First-principles data

| Compound | Theory | Reactant W-N distance to the leaving group [Å] | Total Wiberg-Mayer bond index to the leaving ligand | Relaxed force constant of the bond that breaks [N/m] | Bader charge of the leaving ligand in the reactant [e] | Vertical electronic dissociation energy (unrelaxed fragments) [kJ/mol] |
|---|---|---|---|---|---|---|
| the gas-phase reaction WO(NEt2)4 → WO(NEt2)3 + NEt2 | PBE0-D3(BJ) | 1.997 | 0.88 | 304 | -0.45 | 364 |